G0W0 from r2SCAN (with r2SCAN's spin-orbit coupling added) run on CuAu-ordered GaAlN2 (P-4m2) finished: calculated lowest direct energy gap at the G0W0 level including spin–orbit interaction = 4.67 eV, smallest vertical gap minus band gap by single-shot GW including spin-orbit effects = 0.00 eV
rev-vdW-DF2 run on Sr2Te5Cl2 (P21/c) finished: total magnetic moment per atom = 0.0 μ_B/atom
Meep, on r2SCAN run on tetragonal lanthanum iridium beryllium silicide (LaIr2BeSi) (#107) finished: dense L/S contrast of the mask = 96.3 %, best focus (BF) difference between two pitches on the photomask = 5.8 nm
r²SCAN run on tetragonal Fe3B(100) slab (#82) finished: WF = 4.3 eV
HSE06 with spin-orbit coupling where it matters, averaged at 300 K run on Zn4In3AlP4Te4 (R3m), carriers: both finished: average effective mass of holes with the HSE06 hybrid functional = 0.35 m₀
r²SCAN run on tetragonal ZnIn2GeN4 (#121) finished: formation enthalpy = -0.2 eV atom⁻¹
HSE06 with spin-orbit coupling where it matters, at 300 K run on hexagonal barium indium phosphide (BaIn2P2) (#194), carriers: electrons finished: HSE06 electron DOS mass = 0.16 m₀
HSE06 run on tetragonal Sr2MgTeO6 finished: calculated bandgap = 4.6 eV
Boltzmann equation in PET-MAD, on a structure that the potential relaxed and DFT didn't run on CsCdSb (P4/nmm), temperature: 300 finished: fractional contribution of the wave-like channel to κph at T = 300 K from the BTE using a machine-learning potential (MLP) = 6.59 %, four-phonon scattering fraction for heat-carrying phonons at 300 K (BTE, MLIP) = 10.4 %, phonon MFP at 50% of cumulative κL at 300 K from the Boltzmann transport equation with an MLIP = 20.4 nm, lattice thermal conductivity along the a axis at 300 K from the Boltzmann transport equation with a machine learning interatomic potential = 1.39 W/(m K), κ_lat along the b axis at 300 K from the phonon Boltzmann equation with a machine-learned potential = 1.39 W/(m K), c-axis lattice thermal conductivity at 300 K from the Boltzmann transport equation with a machine-learned potential = 0.49 W/(m K)
r²SCAN run on LaBO3 (Pnma), (211) surface finished: surface energy γ = 0.9 J/m2
r²SCAN run on orthorhombic Pd4BH3(111) slab (#55) finished: surface energy γ = 0.7 J/m2
r2SCAN+U run on zircon-type CaCrO4 (remark: without LO-TO splitting) finished: highest optical phonon frequency at Γ = 944 cm-1
r2SCANh run on tetragonal CdGaAlSiAs4 (#113) finished: ε(0) = 12
r²SCAN run on hexagonal Sc2Si2Se(10-12) slab (#187) finished: surface energy γ = 0.7 J/m2
r²SCAN run on monoclinic yttrium bismuth oxide (YBi15O24) (#6), (001)-oriented surface finished: surface energy γ = 0.4 J/m2
r2SCAN+rVV10 run on Ga2Se5 (Pnn2) finished: modulus of elasticity in shear = 19 GPa, elastic modulus (E) = 46 GPa
AMSET without the carriers' screening of phonons (r2SCAN's bands fitted to HSE06's, with spin-orbit coupling) run on CuAs2 (P21/c), temperature: 600, bands: hse06, carriers: electrons, doping: 19 finished: fraction of electron scattering due to polar phonons in the pure crystal at 600 K = 52 %, 1/τ_POP (electrons, pure crystal, 600 K) = 4.4 per ps, σ (AMSET, ne = 10¹⁹ cm⁻³, T = 600 K) = 459 S/cm, n-type Seebeck coefficient S (10¹⁹ cm⁻³, 600 K, AMSET) = -390 uV/K
r²SCAN run on triclinic sodium manganese aluminum fluoride (Na5Mn2AlF12) (#2), (1-11)-oriented surface finished: surface energy γ = 0.5 J/m2
PBEsol run on tetragonal intermetallic SrPd2Al2(100) slab (#139) finished: surface energy γ = 1.1 J/m2
r2SCAN+rVV10 run on orthorhombic ZnAl2GeSb4 (#17) finished: calculated density = 4.92 g/cm³, formation energy ΔEcp relative to the most competing phases = 19 meV/atom, crystal binding energy relative to isolated atoms = 3.17 eV atom⁻¹
r²SCAN run on orthorhombic intermetallic La12Ni5Bi (#71) finished: atomic volume = 29 Å³/atom
r2SCAN+rVV10 run on Li8Cu3HgGe4 (P-43m) finished: calculated density = 5.63 g/cm³, formation energy ΔEcp relative to the most competing phases = 5 meV/atom, crystal binding energy relative to isolated atoms = 2.97 eV atom⁻¹, D(EF) = 0.24 per eV per atom
r2SCAN+rVV10 run on triclinic Ga3Hf4N4Cl4 (#2) finished: total magnetic moment per atom = 0.0 μ_B/atom
r²SCAN run on triclinic calcium silver iodide (Ca3Ag4I10) (#2), (001)-oriented surface (remark: perhaps lowered by a distortion) finished: surface energy γ = 0.2 J/m2
r²SCAN run on rhombohedral gallium chromium oxide (Ga2Cr3O12) (#148), temperature: 300 finished: c-axis lattice thermal conductivity at 300 K from the Boltzmann transport equation with r2SCAN = 1.06 W/(m K)
r²SCAN run on orthorhombic intermetallic Fe2Pd6Cu(001) slab (#69) finished: surface energy γ = 1.8 J/m2
HSE06 run on monoclinic K4Hf2(O2)F10 (#12) finished: calculated direct band gap = 6.24 eV
HSE06 run on monoclinic rubidium cadmium indium selenide (RbCdInSe3) (#15) finished: calculated direct band gap = 2.32 eV
r²SCAN run on Hf3CuBe2Ge3 (P-62m) finished: calculated bandgap = 0.0 eV
G0W0 from r2SCAN, with spin-orbit coupling where it matters, at 300 K run on orthorhombic hafnium oxide (HfO2) (#60), start: r²SCAN, carriers: holes finished: m*_DOS (holes, G0W0) = 8.25 m₀
r2SCANh run on triclinic TlScZr3Ti4O16 (#1) finished: calculated bandgap = 4.9 eV
r²SCAN run on hexagonal zinc tin sulfide (ZnSnS2) (#186), (11-22)-oriented surface finished: surface energy γ = 0.4 J/m2